Computed values

| compound | space group | system | theory | remark | result |
|---|---|---|---|---|---|
| gaseous AlMe2(O2CH) | - | name: (formato)dimethylaluminium | r²SCAN-D4//ωB97X-D3(BJ) | not checked against measurements | vertical IP 9.58 eV; adiabatic ionization potential 8.87 eV |
| a-SiO₂ with a surface OH coverage of 4.1 per nm² | - | reaction O-H* + MoOF4 → O-MoOF3* + HF at a full inhibitor layer of (dimethylamino)trimethylsilane (bound by SiMe3(NMe2) + H* → SiC3H9* + C2H7N; 2.8 per nm²), less one molecule per cell,, cell footprint 1.45 nm², gas pressure set to 10 Pa | transition-state theory on optB88-vdW//r²SCAN+rVV10 | not checked against measurements; one patch of a glass that a learned potential made; the slab has a lower form; with estimated vibrations | Arrhenius activation energy at 400 °C, relative to the adsorbed state 0.98 eV; log10 k_fwd (k_fwd in s⁻¹, adsorbed reactant) at 400 °C 5.9; decadic logarithm of the reverse reaction rate constant, k in s⁻¹, at 400 °C 8.4; Ea,des of the gaseous product at 400 °C (Arrhenius) 0.60 eV; log10 of the rate coefficient for desorption of the gaseous product in s⁻¹ at 400 °C 10.7; log10 of the probability of reaction per gas-surface collision at 400 °C -5.3 |
| dissociative electron capture by gaseous GeCl₃Br to give GeCl₂Br + Cl⁻ | - | - | CCSD(T)//ωB97X-D3(BJ) | not checked against measurements | thermodynamic threshold (T = 0 K) 0.26 eV |
| amorphous phase of In-Ga-Zn-O with 10:1:1 cation stoichiometry | - | O atom (neighbours Ga at 1.85 Å (which has 4 O), In at 2.04 Å (5 O), In at 2.22 Å (5 O); 2.87 Å from the defect) at an O vacancy (charge +2; the missing O was bonded to 3 In; nearest metals In at 2.3 Å, In at 2.5 Å, In at 3.0 Å, In at 3.2 Å and In at 3.5 Å) | HSE06 ΔSCF on r²SCAN geometries | not checked against measurements; a learned potential made the glass; without the cell's charged background, about 0.2 eV higher per unit of positive charge | O 1s binding energy relative to the average for oxygen in the defect-free film 0.67 eV |
| w-AlN | - | aluminum vacancy (VAl), charge -1, spin 1, about Cs symmetry, nucleus: N with 3 Al at 1.87 to 1.89 Å, with the most spin, mean of 2 alike | PBEsol on HSE06 geometries | - | isotropic part of the nitrogen-14 hyperfine tensor 9.84 MHz; b(¹⁴N) in A∥ = a + 2b 13.9 MHz; ¹⁴N nuclear quadrupole coupling constant 3.85 MHz; site spin magnetisation (Voronoi-cell integration) 0.615 electrons |
| low-density amorphous InGaZnO₄ (4.75 g/cm³) | - | In atom (neighbours O at 2.06, 2.07, 2.12, 2.19 and 2.19 Å; nearest metal Ga at 2.90 Å; 4.53 Å from the defect) at an O vacancy (charge +1; the missing O was bonded to 2 In and 1 Ga; nearest metals Ga at 1.7 Å, In at 2.0 Å, In at 2.3 Å, Ga at 3.3 Å and Zn at 3.8 Å) | HSE06 on r²SCAN geometries | not checked against measurements; a learned potential made the glass; this method's Ga and In couplings were 30 to 70% too small in two measured radicals; the isotropic part lacks core polarization; this form is never the stable one in HSE06 | a_iso(¹¹⁵In) 54.0 MHz; ¹¹⁵In hyperfine coupling tensor principal component (smallest in magnitude) 52.4 MHz; ¹¹⁵In HFCC (intermediate-magnitude principal component) 52.5 MHz; A_max(¹¹⁵In) (hyperfine principal value of largest magnitude) 57.1 MHz |
| gaseous [(CuI)2]⁻ | - | doublet, rearranged, anion of: copper monoiodide dimer | ωB97X-D3(BJ) | - | mode 1 harmonic frequency (6 modes sorted low to high) 44 cm^-1; mode 2 harmonic frequency (6 modes sorted low to high) 64 cm^-1; mode 3 harmonic frequency (6 modes sorted low to high) 99 cm^-1; mode 4 harmonic frequency (6 modes sorted low to high) 120 cm^-1; mode 5 harmonic frequency (6 modes sorted low to high) 164 cm^-1; mode 6 harmonic frequency (6 modes sorted low to high) 284 cm^-1 |
| bulk LaF3 | P-3c1 | etch reaction LaF3(s) + 2 HI(g) → LaFI2(g) + 2 HF(g) | r²SCAN+rVV10 | - | net reaction energy per atom removed 4.62 eV |
| cleavage of the NCl₂–Cl bond in gas-phase NCl₃ | - | - | PBE0-D3(BJ)//ωB97X-D3(BJ) | not checked against measurements | D_0 1.36 eV |
| rutile GeO₂ | - | oxygen vacancy (VO), charge +1, spin 1/2, about C2v symmetry, nucleus: Ge with 5 O at 1.82 to 1.90 Å, with the most spin, mean of 2 alike | PBEsol on HSE06 geometries | this charge is never the stable one; the isotropic part lacks core polarization | isotropic component of the germanium-73 hyperfine tensor -181 MHz; anisotropic ⁷³Ge hyperfine coupling constant b (A∥ = a + 2b) -5.34 MHz |
| gaseous Zn(allyl)2⁺ | - | doublet, cation of: bis(allyl)zinc | ωB97X-D3(BJ) | - | shortest center-to-ligand Zn-C distance 2.010 Å; largest Zn–C separation between centre and ligand 3.264 Å; allyl-Zn-allyl angle 87 degrees |
| Al₃Sc | Pm-3m | tantalum atom occupying a scandium lattice site (TaSc), rich limits from the elemental reference phases or the onset of spontaneous vacancy formation, neglecting secondary compound phases | RPBE on r²SCAN geometries | not checked against measurements | heat of solution of bulk tantalum at the Al-rich limit -0.71 eV; heat of solution of bulk tantalum at the Sc-rich limit 1.04 eV |